Relaxed structures from a DFT study of interstitial Mo at the 90° Shockley partial in Si (Fd-3m)

They can include metastable forms and reference structures, such as a clean host or a free molecule. Learned potentials proposed many of the starting structures, and made any amorphous part.

The defect in the dipole's cell (MoSi576, charge +1, net moment 1 μB), relaxed in r2SCAN:
577
Lattice="18.8433 -18.9121 -0.0004 21.0148 18.9121 -0.0003 0 0 15.3992" pbc="T T T"
Si 16.448 -12.994 0.041
Si 23.079 -12.991 0.044
Si 18.665 -12.204 0.037
Si 25.252 -12.157 0.037
Si 11.928 -9.842 0.027
Si 7.476 -6.65 0.049
Si 9.707 -5.785 0.044
Si 30.695 3.446 0.04
Si 30.708 5.851 0.025
Si 32.954 6.67 0.042
Si 26.251 9.066 0.001
Si 28.491 9.863 0.028
Si 15.18 12.148 0.033
Si 21.756 12.211 0.037
Si 17.349 12.991 0.037
Si 23.97 13.001 0.046
Si 21.002 -16.151 0.098
Si 16.546 -15.353 0.08
Si 9.698 -3.369 0.066
Si 31.834 -3.085 0.113
Si 5.069 -2.746 0.106
Si 35.348 2.742 0.096
Si 8.644 2.897 0.128
Si 4.335 3.569 0.1
Si 17.253 15.343 0.088
Si 23.873 15.361 0.089
Si 19.426 16.157 0.094
Si 37.948 -0.399 0.176
Si 2.478 0.404 0.187
Si 35.688 0.393 0.235
Si 4.736 -0.391 0.258
Si 9.09 0.62 0.531
Si 31.33 -0.914 0.682
Si 11.36 0.627 1.423
Si 29.031 -0.545 1.629
Si 15.745 -0.398 1.692
Si 24.663 0.416 1.736
Si 26.439 -3.578 1.823
Si 13.151 -3.473 1.823
Si 19.904 -3.544 1.83
Si 28.649 -2.871 1.788
Si 15.452 -2.743 1.82
Si 22.143 -2.737 1.825
Si 22.405 -0.386 1.771
Si 18.008 0.39 1.758
Si 18.283 2.738 1.817
Si 24.948 2.764 1.84
Si 11.772 2.909 1.784
Si 20.516 3.548 1.832
Si 13.987 3.593 1.803
Si 14.05 5.932 1.843
Si 15.289 -9.845 1.926
Si 21.945 -9.844 1.918
Si 28.517 -9.798 1.868
Si 17.523 -9.06 1.916
Si 24.142 -9.035 1.91
Si 30.737 -6.79 1.868
Si 17.559 -6.695 1.875
Si 24.165 -6.69 1.872
Si 13.087 -5.854 1.877
Si 19.794 -5.904 1.869
Si 26.373 -5.92 1.852
Si 27.23 3.53 1.899
Si 20.627 5.907 1.869
Si 27.317 5.898 1.903
Si 16.259 6.692 1.866
Si 22.857 6.704 1.88
Si 9.683 6.797 1.861
Si 16.285 9.034 1.906
Si 22.897 9.066 1.918
Si 11.901 9.805 1.868
Si 18.478 9.847 1.916
Si 25.126 9.854 1.931
Si 17.686 -16.145 2.014
Si 19.885 -15.35 2.013
Si 13.077 -13.028 1.975
Si 19.781 -12.994 1.968
Si 15.309 -12.219 1.961
Si 21.98 -12.198 1.962
Si 10.814 -9.022 1.956
Si 10.828 -6.617 1.958
Si 32.934 -6.036 1.979
Si 6.319 -5.883 1.979
Si 6.248 -3.511 2.017
Si 35.002 -2.775 2.025
Si 8.469 -2.647 2.027
Si 31.921 2.637 1.989
Si 5.434 2.77 2.035
Si 34.16 3.506 1.996
Si 7.563 3.661 2.04
Si 7.504 5.993 1.968
Si 29.582 6.636 1.963
Si 29.608 9.043 1.953
Si 18.446 12.201 1.959
Si 25.107 12.223 1.965
Si 20.642 13 1.967
Si 20.539 15.355 2.012
Si 22.734 16.153 2.02
Si 32.896 -3.715 2.067
Si 1.408 -0.4 2.105
Si 39.012 0.407 2.097
Si 34.615 -0.43 2.17
Si 5.806 0.424 2.205
Si 8.086 -0.31 2.39
Si 32.312 0.289 2.388
Si 12.376 -0.305 3.419
Si 25.716 -0.396 3.647
Si 27.984 0.337 3.555
Si 14.671 0.403 3.594
Si 29.642 -3.74 3.74
Si 25.42 -2.743 3.741
Si 12.028 -2.646 3.74
Si 19.082 -0.404 3.692
Si 21.334 0.409 3.704
Si 14.994 2.747 3.721
Si 17.218 3.53 3.746
Si 10.768 3.757 3.735
Si 18.635 -9.845 3.846
Si 25.223 -9.824 3.839
Si 20.851 -9.051 3.838
Si 27.42 -9.05 3.795
Si 14.168 -9.049 3.847
Si 14.199 -6.668 3.807
Si 20.883 -6.693 3.8
Si 27.423 -6.73 3.78
Si 29.64 -6.048 3.777
Si 16.454 -5.904 3.796
Si 23.097 -5.889 3.793
Si 16.555 -3.541 3.751
Si 23.201 -3.533 3.757
Si 18.818 -2.754 3.753
Si 28.373 2.672 3.783
Si 21.596 2.76 3.759
Si 23.85 3.556 3.77
Si 17.324 5.884 3.785
Si 23.961 5.918 3.804
Si 10.775 6.062 3.774
Si 12.994 6.736 3.773
Si 19.536 6.694 3.798
Si 26.209 6.701 3.83
Si 13 9.056 3.795
Si 19.573 9.052 3.835
Si 15.205 9.807 3.84
Si 21.785 9.85 3.847
Si 21.003 -16.151 3.946
Si 16.542 -15.353 3.928
Si 16.449 -12.992 3.892
Si 23.079 -12.991 3.893
Si 18.666 -12.205 3.886
Si 25.252 -12.158 3.887
Si 11.928 -9.848 3.878
Si 7.476 -6.649 3.898
Si 9.707 -5.784 3.895
Si 9.698 -3.368 3.916
Si 35.341 2.749 3.942
Si 30.707 3.376 3.896
Si 4.336 3.569 3.949
Si 30.714 5.796 3.887
Si 32.944 6.663 3.895
Si 26.248 9.076 3.857
Si 28.491 9.864 3.88
Si 15.185 12.135 3.896
Si 21.758 12.21 3.885
Si 17.348 12.991 3.89
Si 23.971 13.001 3.895
Si 17.254 15.345 3.945
Si 23.875 15.36 3.936
Si 19.427 16.157 3.944
Si 31.776 -2.897 3.964
Si 5.07 -2.745 3.954
Si 37.938 -0.4 4.022
Si 2.485 0.405 4.032
Si 8.642 2.897 3.978
Si 4.74 -0.39 4.104
Si 35.67 0.392 4.083
Si 31.309 -0.621 4.37
Si 9.088 0.619 4.381
Si 11.358 0.627 5.272
Si 29.059 -0.612 5.355
Si 15.748 -0.398 5.545
Si 22.404 -0.386 5.628
Si 18.012 0.389 5.614
Si 24.656 0.412 5.587
Si 11.771 2.909 5.634
Si 28.518 -9.798 5.718
Si 30.736 -6.786 5.713
Si 17.561 -6.692 5.726
Si 24.165 -6.694 5.722
Si 13.088 -5.854 5.728
Si 19.794 -5.902 5.721
Si 26.37 -5.925 5.702
Si 26.433 -3.586 5.671
Si 13.153 -3.473 5.673
Si 19.903 -3.543 5.684
Si 28.648 -2.901 5.653
Si 15.455 -2.743 5.671
Si 22.138 -2.736 5.679
Si 18.281 2.738 5.67
Si 24.958 2.757 5.685
Si 20.513 3.548 5.687
Si 27.254 3.502 5.704
Si 13.986 3.594 5.654
Si 14.048 5.933 5.695
Si 20.626 5.907 5.721
Si 27.328 5.879 5.741
Si 16.26 6.683 5.715
Si 22.856 6.704 5.733
Si 9.682 6.798 5.711
Si 11.901 9.809 5.716
Si 13.088 -13.017 5.824
Si 19.782 -12.993 5.817
Si 15.315 -12.209 5.812
Si 21.98 -12.199 5.812
Si 15.293 -9.838 5.776
Si 21.945 -9.844 5.768
Si 17.526 -9.055 5.766
Si 10.814 -9.022 5.804
Si 24.141 -9.037 5.76
Si 10.829 -6.617 5.807
Si 32.921 -5.996 5.808
Si 6.318 -5.88 5.828
Si 7.503 5.993 5.819
Si 29.59 6.634 5.801
Si 16.29 9.021 5.754
Si 29.609 9.04 5.802
Si 22.896 9.067 5.769
Si 18.48 9.845 5.765
Si 25.124 9.86 5.784
Si 18.451 12.199 5.806
Si 25.106 12.228 5.818
Si 20.646 12.999 5.815
Si 17.687 -16.143 5.862
Si 19.885 -15.349 5.861
Si 32.865 -3.663 5.87
Si 6.247 -3.509 5.867
Si 34.992 -2.766 5.873
Si 8.468 -2.646 5.877
Si 1.415 -0.4 5.946
Si 39.023 0.411 5.934
Si 31.954 2.655 5.851
Si 5.432 2.77 5.886
Si 34.174 3.523 5.857
Si 7.562 3.661 5.891
Si 20.546 15.355 5.859
Si 22.739 16.153 5.868
Si 34.621 -0.42 6.036
Si 5.803 0.423 6.056
Si 8.084 -0.309 6.241
Si 32.339 0.317 6.202
Si 12.373 -0.305 7.268
Si 28.054 0.321 7.345
Si 14.667 0.403 7.443
Si 19.09 -0.403 7.549
Si 25.761 -0.392 7.474
Si 27.42 -9.049 7.646
Si 20.888 -6.689 7.65
Si 27.425 -6.729 7.63
Si 29.644 -6.053 7.631
Si 16.456 -5.902 7.647
Si 23.102 -5.885 7.643
Si 29.654 -3.749 7.6
Si 16.558 -3.539 7.604
Si 23.21 -3.528 7.607
Si 18.821 -2.753 7.607
Si 25.432 -2.736 7.589
Si 12.027 -2.646 7.59
Si 21.347 0.407 7.564
Si 14.992 2.747 7.571
Si 28.391 2.668 7.608
Si 21.603 2.759 7.607
Si 17.215 3.53 7.597
Si 23.86 3.553 7.614
Si 10.769 3.758 7.585
Si 17.323 5.884 7.637
Si 10.775 6.063 7.624
Si 12.993 6.742 7.624
Si 19.534 6.696 7.649
Si 12.997 9.064 7.646
Si 16.456 -12.987 7.742
Si 23.078 -12.991 7.744
Si 18.67 -12.2 7.737
Si 25.251 -12.158 7.737
Si 11.931 -9.844 7.727
Si 18.639 -9.84 7.696
Si 25.223 -9.824 7.69
Si 14.17 -9.046 7.697
Si 20.854 -9.048 7.689
Si 14.201 -6.665 7.657
Si 7.475 -6.647 7.746
Si 9.707 -5.784 7.744
Si 30.721 3.392 7.736
Si 30.716 5.806 7.732
Si 23.964 5.916 7.652
Si 26.215 6.691 7.666
Si 32.947 6.669 7.742
Si 19.572 9.054 7.686
Si 26.251 9.069 7.701
Si 15.204 9.81 7.675
Si 21.784 9.852 7.698
Si 28.491 9.868 7.724
Si 15.184 12.138 7.713
Si 21.757 12.211 7.737
Si 17.35 12.99 7.733
Si 23.97 13.004 7.748
Si 20.997 -16.151 7.798
Si 16.554 -15.346 7.782
Si 9.697 -3.369 7.766
Si 31.789 -2.903 7.804
Si 5.069 -2.745 7.805
Si 35.361 2.758 7.792
Si 8.642 2.898 7.828
Si 4.332 3.568 7.8
Si 17.261 15.342 7.779
Si 23.874 15.363 7.789
Si 19.433 16.157 7.786
Si 37.97 -0.396 7.863
Si 2.476 0.404 7.885
Si 35.727 0.406 7.912
Si 4.735 -0.39 7.956
Si 31.33 -0.623 8.163
Si 9.088 0.62 8.232
Si 11.358 0.627 9.122
Si 29.095 -0.594 9.197
Si 15.743 -0.397 9.393
Si 24.721 0.406 9.439
Si 26.45 -3.574 9.52
Si 13.151 -3.473 9.523
Si 19.914 -3.54 9.535
Si 28.666 -2.881 9.503
Si 15.451 -2.743 9.52
Si 22.154 -2.732 9.532
Si 22.445 -0.385 9.48
Si 18.005 0.39 9.46
Si 18.281 2.738 9.519
Si 24.97 2.756 9.529
Si 11.771 2.909 9.484
Si 20.514 3.55 9.532
Si 27.26 3.502 9.531
Si 13.985 3.594 9.503
Si 14.049 5.933 9.543
Si 15.296 -9.835 9.626
Si 21.948 -9.842 9.619
Si 28.518 -9.796 9.568
Si 17.529 -9.053 9.617
Si 24.144 -9.033 9.61
Si 30.736 -6.776 9.572
Si 17.565 -6.69 9.577
Si 24.171 -6.688 9.572
Si 32.936 -6.028 9.638
Si 13.087 -5.853 9.577
Si 19.8 -5.899 9.571
Si 26.377 -5.915 9.551
Si 20.626 5.908 9.569
Si 27.331 5.879 9.582
Si 16.258 6.692 9.564
Si 22.857 6.705 9.579
Si 29.586 6.65 9.638
Si 9.682 6.799 9.562
Si 16.285 9.034 9.6
Si 29.606 9.049 9.647
Si 22.896 9.067 9.618
Si 11.899 9.817 9.572
Si 18.478 9.848 9.615
Si 25.126 9.855 9.631
Si 17.683 -16.143 9.719
Si 19.883 -15.349 9.717
Si 13.093 -13.011 9.67
Si 19.783 -12.993 9.669
Si 15.319 -12.206 9.661
Si 21.981 -12.197 9.663
Si 10.814 -9.021 9.653
Si 10.829 -6.616 9.657
Si 6.319 -5.881 9.678
Si 32.904 -3.712 9.676
Si 6.246 -3.51 9.717
Si 35.011 -2.773 9.707
Si 8.467 -2.646 9.727
Si 31.962 2.666 9.68
Si 5.433 2.77 9.735
Si 34.179 3.53 9.702
Si 7.562 3.662 9.74
Si 7.504 5.994 9.669
Si 18.447 12.202 9.655
Si 25.107 12.224 9.666
Si 20.642 13.001 9.666
Si 20.54 15.357 9.709
Si 22.735 16.155 9.72
Si 1.411 -0.398 9.806
Si 34.677 -0.421 9.843
Si 39.017 0.41 9.795
Si 32.427 0.333 9.93
Si 5.802 0.424 9.906
Si 8.083 -0.31 10.09
Si 12.373 -0.304 11.118
Si 28.154 0.334 11.25
Si 25.83 -0.388 11.342
Si 14.667 0.404 11.292
Si 25.457 -2.726 11.445
Si 12.027 -2.646 11.44
Si 19.086 -0.403 11.389
Si 21.342 0.408 11.394
Si 14.993 2.748 11.42
Si 28.387 2.686 11.441
Si 17.216 3.534 11.446
Si 10.768 3.757 11.434
Si 18.639 -9.842 11.547
Si 25.227 -9.819 11.539
Si 14.169 -9.047 11.546
Si 20.855 -9.046 11.539
Si 27.424 -9.043 11.496
Si 14.2 -6.666 11.507
Si 20.893 -6.687 11.501
Si 27.432 -6.721 11.48
Si 29.642 -6.019 11.488
Si 16.455 -5.902 11.495
Si 23.11 -5.879 11.493
Si 29.665 -3.703 11.463
Si 16.555 -3.54 11.451
Si 23.228 -3.523 11.459
Si 18.818 -2.753 11.452
Si 21.601 2.76 11.452
Si 30.698 3.421 11.545
Si 23.858 3.555 11.452
Si 17.322 5.889 11.485
Si 23.964 5.916 11.498
Si 10.775 6.062 11.474
Si 12.994 6.738 11.473
Si 19.535 6.696 11.497
Si 26.216 6.686 11.511
Si 13 9.059 11.493
Si 19.571 9.054 11.535
Si 15.203 9.814 11.531
Si 21.784 9.852 11.547
Si 21.003 -16.15 11.648
Si 16.538 -15.352 11.64
Si 16.451 -12.992 11.592
Si 23.081 -12.989 11.594
Si 18.668 -12.202 11.588
Si 25.253 -12.154 11.588
Si 11.931 -9.845 11.577
Si 7.475 -6.648 11.598
Si 9.706 -5.784 11.594
Si 9.697 -3.368 11.616
Si 31.845 -2.965 11.596
Si 35.334 2.747 11.648
Si 4.336 3.571 11.65
Si 30.713 5.824 11.563
Si 32.947 6.669 11.588
Si 26.251 9.066 11.551
Si 28.49 9.866 11.574
Si 15.182 12.144 11.569
Si 21.756 12.211 11.586
Si 17.349 12.993 11.586
Si 23.97 13.002 11.596
Si 17.256 15.347 11.631
Si 23.872 15.361 11.638
Si 19.428 16.16 11.641
Si 5.069 -2.746 11.655
Si 37.948 -0.396 11.726
Si 2.48 0.405 11.737
Si 8.642 2.897 11.678
Si 31.491 -0.686 11.818
Si 4.737 -0.39 11.807
Si 35.687 0.395 11.777
Si 9.087 0.62 12.081
Si 11.357 0.627 12.972
Si 29.433 -0.45 13.071
Si 15.745 -0.397 13.241
Si 24.678 0.414 13.244
Si 22.415 -0.387 13.314
Si 18.009 0.391 13.307
Si 11.771 2.909 13.333
Si 28.519 -9.797 13.417
Si 30.736 -6.782 13.412
Si 17.559 -6.696 13.425
Si 24.191 -6.667 13.421
Si 13.087 -5.853 13.427
Si 19.793 -5.904 13.418
Si 26.405 -5.88 13.4
Si 13.151 -3.473 13.373
Si 19.904 -3.545 13.38
Si 26.522 -3.526 13.367
Si 15.452 -2.742 13.369
Si 22.141 -2.736 13.371
Si 28.741 -2.74 13.372
Si 18.283 2.74 13.367
Si 24.954 2.759 13.373
Si 20.517 3.549 13.381
Si 27.244 3.494 13.369
Si 13.986 3.594 13.353
Si 14.049 5.932 13.393
Si 20.627 5.908 13.418
Si 27.323 5.874 13.435
Si 16.258 6.693 13.415
Si 22.858 6.704 13.428
Si 9.683 6.798 13.411
Si 11.902 9.81 13.416
Si 13.071 -13.04 13.521
Si 19.786 -12.989 13.518
Si 15.305 -12.225 13.51
Si 21.985 -12.191 13.512
Si 15.286 -9.848 13.475
Si 21.955 -9.833 13.468
Si 17.521 -9.061 13.466
Si 10.813 -9.022 13.502
Si 24.154 -9.018 13.459
Si 10.828 -6.617 13.507
Si 32.932 -6.022 13.503
Si 6.318 -5.882 13.529
Si 32.903 -3.696 13.529
Si 31.879 2.633 13.463
Si 7.504 5.993 13.518
Si 29.58 6.641 13.479
Si 16.285 9.035 13.454
Si 29.606 9.046 13.5
Si 22.896 9.066 13.467
Si 18.478 9.847 13.465
Si 25.126 9.854 13.48
Si 18.446 12.201 13.505
Si 25.106 12.223 13.516
Si 20.642 13.001 13.516
Si 17.69 -16.143 13.565
Si 19.888 -15.346 13.564
Si 6.246 -3.51 13.567
Si 35.009 -2.762 13.569
Si 8.467 -2.647 13.577
Si 39.016 0.409 13.646
Si 5.434 2.77 13.585
Si 34.139 3.488 13.574
Si 7.563 3.662 13.59
Si 20.539 15.356 13.56
Si 22.734 16.153 13.57
Si 1.41 -0.4 13.654
Si 34.621 -0.416 13.734
Si 32.331 0.281 13.717
Si 5.803 0.423 13.757
Si 8.084 -0.31 13.941
Si 12.374 -0.305 14.967
Si 14.669 0.403 15.141
Mo 30.282 0.919 15.085
Si 19.084 -0.403 15.239
Si 25.681 -0.422 15.167
Si 21.339 0.409 15.245
Si 27.901 0.379 15.214
Si 27.42 -9.052 15.344
Si 20.885 -6.694 15.347
Si 27.421 -6.731 15.329
Si 29.638 -6.059 15.331
Si 16.454 -5.904 15.345
Si 23.101 -5.89 15.339
Si 29.642 -3.749 15.29
Si 16.555 -3.541 15.3
Si 23.201 -3.537 15.298
Si 18.818 -2.754 15.3
Si 25.431 -2.767 15.279
Si 12.027 -2.646 15.289
Si 14.994 2.747 15.269
Si 21.603 2.76 15.303
Si 17.217 3.533 15.295
Si 23.861 3.555 15.309
Si 10.77 3.757 15.284
Si 17.323 5.888 15.335
Si 23.963 5.917 15.35
Si 10.776 6.062 15.323
Si 12.995 6.738 15.322
Si 19.536 6.696 15.347
Si 13 9.059 15.343
Si 18.635 -9.845 15.395
Si 25.223 -9.823 15.388
Si 20.852 -9.051 15.387
Si 14.169 -9.049 15.396
Si 14.199 -6.667 15.356
Si 28.298 2.754 15.353
Si 26.215 6.687 15.366
Si 19.571 9.054 15.385
Si 15.203 9.817 15.384
Si 21.785 9.851 15.397
